First-principles data

Al, -3.6% uniaxial strain along [111], other dimensions held by HSE06 -> theoretical band gap 0.00 eV; vs expt.: unstrained Al (Fm-3m): band gap 0 eV (a metal, no gap)
ordered In0.5Al0.25Ga0.25As0.5Sb0.5 (space group Pm) by r²SCAN (remark: without LO-TO splitting) -> highest Γ-point phonon frequency 331 cm⁻¹
Al2S2Te (space group I4_1md) by PBEsol -> Debye temperature from elastic constants 279.1 K
Y3Sc2In2N7 (space group I4/mmm) by HSE06 -> theoretical band gap 1.32 eV
YAu5 (space group P6/mmm), on the lattice of YZn5 by HSE06 -> density of states within about 0.2 eV of the Fermi energy 0.503 states/eV per atom
Co3Rh (space group Pm-3m), on the lattice of Ir3Rh by r²SCAN -> total magnetic moment per atom 1.81 μ_B/atom
Co4HfNbSi4 (space group Cmmm) by r²SCAN -> calculated density 8.027 g/cm³, average nearest-neighbor distance 2.332 Å, a 5.162 Å, b-axis length 9.618 Å, cell length c 5.163 Å, mean bond length between the Nb site and its 16 nearest neighbours 2.923 Å
CaEu2La3Zn3In3 (space group Imm2) by PBEsol -> average volume per atom 27.2 Å3/atom
CaHN (space group Pnma) by revM06 -> theoretical band gap 5.14 eV
Y3As2Bi (space group P-3m1), +0.8% biaxial strain in the (0001) plane by PBEsol -> average volume per atom 26.0 Å3/atom
RhCo2Sn (space group P4/mmm) by r²SCAN -> total magnetic moment per atom 0.89 μ_B/atom
K2VBr3F (space group Immm), on the lattice of K2VCl3F by LDA -> total magnetic moment per atom 0.43 μ_B/atom
GaBAs2 (space group P3m1), +2.4% biaxial strain in the (0001) plane, other dimensions held by SCAN -> theoretical band gap 0.22 eV
GaAl2As2Sb (space group I-4m2) by PET-MAD-S 1.6 (machine-learned potential) (remark: without LO-TO splitting) -> highest Γ-point phonon frequency 361 cm⁻¹
LaPd4Zn (space group Cmmm), -1.5% biaxial strain in the (100) plane by r²SCAN -> maximum first-shell Zn–neighbour separation r_max 2.607 Å, lattice strain perpendicular to the (100) planes 1.586 %
Ca3In2As4 (space group C2/m) by PBEsol -> average volume per atom 27.2 Å3/atom
In3GaN3Sb (space group Cm) by r²SCAN -> average volume per atom 19.7 Å3/atom
ScGaCO (space group P6_3mc) by PBEsol -> elastic tensor component C13 97.86 GPa, elastic tensor component C33 328.4 GPa, elastic tensor component C44 87.93 GPa, Poisson's ratio (Voigt–Reuss–Hill average) 0.245, polycrystalline longitudinal sound velocity 8.005 km/s, transverse elastic wave velocity in the polycrystal 4.654 km/s
ordered Cd0.4Hg0.6S0.2Te0.8 (space group Cm), -0.8% uniaxial strain along [010] by PBEsol0+SOC -> theoretical lowest direct bandgap 0.705 eV, ΔE vs. the undeformed cell 0.299 meV per atom, tension-positive uniaxial stress -0.397 GPa
half-Heusler ErPdSb by PBEsol -> total magnetic moment per atom 0.91 μ_B/atom
Cu2CrBr6 (space group R-3) by r2SCAN+rVV10 -> average volume per atom 23.9 Å3/atom
Ga4P2AsSb (space group I-4) by GFN1-xTB (tight binding) (remark: without LO-TO splitting) -> highest Γ-point phonon frequency 311 cm⁻¹
AlVO4 (space group F-43m), at 1.5 GPa by HSE06 -> average volume per atom 20.5 Å3/atom
ordered CaZn0.5Cd1.5GaAl (space group C2), +0.75% shear strain between [001] and [010] by r²SCAN -> average nearest-neighbor distance 2.718 Å, d_min(Ca–first shell) 3.227 Å, maximum first-shell Ca–neighbour separation r_max 3.748 Å